DFT results

Q: What does r2SCAN+rVV10 give for Se on the Sb site in monoclinic Cs<sub>2</sub>SnSb<sub>2</sub> (#15) (1 in every 12 substituted)?
A: The total spin magnetic moment of the cell is 1 μB and the highest spin magnetic moment among all atomic sites is 0.141 μB.

Q: What does PET-MAD-S 1.6 (machine-learned potential) give for NaLiCa2Tl2Sn2 (P-4m2)?
A: The mean atomic volume is 26.3 Å3/atom.

Q: What does PBEsol give for the (100) surface of Ta2SnSe4 (Imm2) (8.5 Å film)?
A: The E<sub>surf</sub> is 1.01 J m⁻².

Task: estimate the PET-OMat-S (machine-learned potential) result for a (001)-oriented surface of tolovkite (IrSbS) (film thickness 12.1 Å).
Answer: E<sub>surf</sub> 1.05 J m⁻²

Q: What does B3LYP give for trigonal Hf<sub>3</sub>ZrS<sub>5</sub>Se<sub>3</sub> (#156)?
A: The theoretical largest energy gap near the Fermi level is 1.239 eV and the theoretical E<sub>LUMO</sub> − E<sub>HOMO</sub> is 1.239 eV.

Task: estimate the r²SCAN result for tetragonal MgW<sub>4</sub>Ir<sub>5</sub> (110) (#123) (film thickness 3.9 Å).
Answer: work function φ 4.64 eV

Q: What does HSE06 give for Ga on the Mg site in rhombohedral MgLa<sub>2</sub>SiO<sub>6</sub> (#148) (1 in every 7 substituted)?
A: The theoretical largest energy gap near the Fermi level is 5.115 eV and the theoretical E<sub>LUMO</sub> − E<sub>HOMO</sub> is 0.000 eV.

Q: What does LDA give for tetragonal La<sub>4</sub>Sc (101) (#139) (film thickness 10.7 Å)?
A: The N(E) within ~0.2 eV of E<sub>F</sub> is 1.676 states/eV per atom.

Q: What does PBEsol give for a neutral missing S atom (next to 2 Ca and 4 Pb) in tetragonal CaPb<sub>4</sub>S<sub>5</sub> (#87) (supercell size: 40 atoms, reference: pure elements)?
A: The formation energy is 2.80 eV.

Task: estimate the DD-PBE0 result for Cl on the O site (next to 2 Al, 1 Fe and 1 Mg) in orthorhombic MgFeAlO<sub>4</sub> (#74) (1 in every 16 substituted).
Answer: total spin magnetic moment of the cell 1 μB and highest spin magnetic moment among all atomic sites 4.164 μB

Q: What does MS1 give for tetragonal ZrNb<sub>4</sub>VIr<sub>2</sub> (#115) (remark: doubtful: it includes the strain energy of another functional's geometry)?
A: The mixing enthalpy with respect to P-4m2 ZrNb<sub>5</sub>Ir<sub>2</sub> and P-4m2 ZrV<sub>5</sub>Ir<sub>2</sub> is 13.91 meV atom⁻¹.

Task: estimate the r²SCAN result for Bi on the S site in monoclinic Ag<sub>2</sub>HgSnS<sub>2</sub>Te<sub>2</sub> (#5) (1 in every 8 substituted).
Answer: unit cell dimension a 13.94 angstrom, lattice parameter b 6.133 angstrom, c-axis lattice parameter 6.093 angstrom, average distance from the impurity site to the 4 nearest atoms 2.839 angstrom and atomic volume change ΔΩ/Ω<sub>0</sub> 2.125 %

Task: estimate the r²SCAN result for tetragonal SrScHfPt<sub>2</sub> (#119).
Answer: mean atomic volume 23.3 Å3/atom

Task: estimate the HSE12s result for triclinic CuAg<sub>3</sub>Zn<sub>2</sub>Si<sub>2</sub>S<sub>8</sub> (#1) (remark: doubtful: it includes the strain energy of another functional's geometry).
Answer: mixing enthalpy with respect to Pmn21 Cu<sub>2</sub>ZnSiS<sub>4</sub> and Pmn21 Ag<sub>2</sub>ZnSiS<sub>4</sub> 8.583 meV atom⁻¹

Q: What does r²SCAN give for tetragonal PtAuSn<sub>4</sub> (#123)?
A: The formation enthalpy is -0.23 eV per atom.

Q: What does r²SCAN give for Hf4Ga2S (P-1)?
A: The unit cell dimension a is 3.746 angstrom, the lattice parameter b is 5.724 angstrom, the c-axis lattice parameter is 6.775 angstrom, the theoretical density is 11.32 g cm⁻³, the ⟨d<sub>NN</sub>⟩ is 2.487 angstrom and the mean nearest-neighbor distance d<sub>NN</sub>(Ga) is 2.477 angstrom.